Formula; Space group; Case; Functional; Remark; Result
BaCdOS; P63mc; (11-20) surface, 6.3 Å film; PBEsol+D3; -; E_vac − E_VBM 4.23 eV
VCu2S4; P-42m; -; rev-vdW-DF2; -; formation energy from the elements -0.59 eV per atom
Mo3TaSe8; Pm; -; GFN1-xTB (tight binding); -; "shear modulus (VRH average) 26.68 GPa; Young's modulus (Voigt–Reuss–Hill average) 68.17 GPa; Poisson's ratio (Hill) 0.278"
InZnFe6N2; Fm-3m; C_i (q = 0), 40 atoms per supercell; PBEsol+DMFT; -; "largest long-lived d-shell local moment in the paramagnetic state 1.296 μB; largest instantaneous d-electron local moment 2.083 μB"
U2N2Te; I4/mmm; -; PBEsol+SOC; -; magnetic moment per atom 0.67 μB per atom
Ga8S8Te3Se; Pmm2; -; HSE06 hybrid DFT; -; "density ρ 4.083 g/cm3; avg. NN distance rNN 2.338 Å; lattice parameter a 7.035 Å; lattice constant b 7.141 Å; lattice parameter c 10.33 Å; mean Te–neighbor distance (2 nearest neighbors) 2.555 Å"
Pt2Ag2Ta; Cm; -; SevenNet-0 (machine-learned potential); -; "shear modulus (VRH average) 45.15 GPa; Young's modulus (Voigt–Reuss–Hill average) 125.5 GPa; highest Γ-point phonon frequency of the simulation cell 184.0 cm^-1; enthalpy of mixing ΔH_mix from the I4/m end members TaAg4 and TaPt4 -93.88 meV per atom; Poisson's ratio (Hill) 0.390; longitudinal sound speed in the polycrystalline material 3.981 km/s"
VZrHfS6; -; 2D sheet; DFT (PBEsol); -; computed occupied-unoccupied gap 0.000 eV
Zn4Ni2Y; I4/mmm; -; DFT (PBEsol); -; bulk elastic modulus 122 GPa
Fe4Mn3; C2/m; -; SevenNet-l3i5 (machine-learned potential); -; formation energy from the elements 0.02 eV per atom
Al3NiCoRh; P3m1; In_Al (next to 6 Al, 3 Co, 2 Ni and 3 Rh), with 16.7% indium; HSE06 hybrid DFT; -; "density of states N(E) averaged over approximately EF ± 0.4 eV 0.208 states/eV per atom; spin polarization near the Fermi level 22.00 %; largest single-site spin moment (m_max) 1.701 μB"
CePdGa6; P4/mmm; Li substituting for Ga (next to 5 Ga), 1 in 24; r2SCAN meta-GGA; -; "density of states N(E) averaged over approximately EF ± 0.4 eV 0.587 states/eV per atom; spin polarization near the Fermi level 48.84 %; largest single-site spin moment (m_max) 0.929 μB"
GaBiO3; Pcca; (001) slab, thickness t = 19.8 Å; EV93; -; E_vac − E_VBM 4.23 eV
InLi2SbSe4; I-4m2; (100) slab, thickness t = 8.4 Å; PET-MAD-S 1.6 (machine-learned potential); -; E_surf 0.29 J/m²
VCr4Al; F-43m; neutral V vacancy, 24-atom cell, from the pure elements; r2SCAN meta-GGA; -; defect formation energy 4.95 eV
Al4Cu5Ni; Cm; V_Cu (q = 0) (next to 6 Al, 4 Cu and 2 Ni), 30 atoms per supercell; TM; -; density of states N(E) averaged over approximately EF ± 0.4 eV 0.340 states/eV per atom
Y5GeTe4; I4/m; (001) slab, thickness t = 9.0 Å; HSEsol; -; work function Φ 2.96 eV
FeCoAs; P31m; Ir substituting for Co, 1 in 9; r2SCAN meta-GGA; -; "density of states N(E) averaged over approximately EF ± 0.4 eV 0.670 states/eV per atom; spin polarization near the Fermi level -34.11 %; total spin magnetic moment of the cell 26.73 μB; largest single-site spin moment (m_max) 2.908 μB"
Hf4ZrSSe9; Cm; -; DFT-LDA; doubtful: it includes the strain energy of another functional's geometry; enthalpy of mixing ΔH_mix from the Cm end members Hf5SSe9 and Zr5SSe9 1.332 meV per atom
PdCoTiZr; -; slab model of the (110) surface, slab thickness of about 8 Å, surface indexed in the ordered cell; SCAN+rVV10; -; work function Φ 4.02 eV
Sn3Ir2Ti3; P-62m; -; SCAN+rVV10; -; density of states N(E) averaged over approximately EF ± 0.4 eV 0.679 states/eV per atom
Ga3Fe2; P-3m1; (0001) slab, thickness t = 4.9 Å; HSE06 hybrid DFT; doubtful: it includes the strain energy of another functional's geometry; E_surf 1.60 J/m²
Hf5Fe4Al; P4/mmm; -; r2SCAN meta-GGA; -; "density of states N(E) averaged over approximately EF ± 0.4 eV 0.453 states/eV per atom; spin polarization near the Fermi level 36.66 %; largest single-site spin moment (m_max) 1.242 μB"
FeHgC4N4S4; I-4; Se_S, 1 in every 8 substituted; DFT (PBEsol); -; substitution energy E_sub 0.38 eV
Ni2PtMo; I-4m2; -; r2SCAN meta-GGA; -; volume 12.8 A^3/atom
Sn2RhLa; C2/m; Sr_La (14-fold site), 1 in every 8 substituted; r2SCAN meta-GGA; -; substitution energy E_sub 0.70 eV
Al5Mo; R-3c; In_Mo, 1 in every 8 substituted; r2SCAN meta-GGA; -; substitution energy E_sub 3.96 eV
Zn3Sb2; P-1; S_Sb (site 2 of 2), 1 in every 12 substituted; HSE06 hybrid DFT; doubtful: it includes the strain energy of another functional's geometry; substitution energy E_sub -0.11 eV
In2ScN3; P3m1; -; PET-MAD-S 1.6 (machine-learned potential); -; "shear modulus (VRH average) 51.16 GPa; Young's modulus (Voigt–Reuss–Hill average) 136.3 GPa; elastic constant C11 225.2 GPa; elastic constant C12 100.9 GPa; elastic constant C13 80.83 GPa; elastic constant C33 242.3 GPa"
rutile VO2; P42/mnm; -; DFT-LDA; -; magnetic moment per atom 0.31 μB per atom
Ca2Ge3O8; C2/m; (110) slab, thickness t = 5.1 Å; HISS; -; E_vac − E_CBM 2.96 eV
Si3CGe2; C2221; Sn_C, 1 in every 4 substituted; r2SCAN meta-GGA; -; "lattice parameter a 5.296 Å; lattice constant b 15.68 Å; lattice parameter c 5.295 Å; average bond length at the dopant site (4 nearest neighbors) 2.464 Å; change in average atomic volume 9.128 %"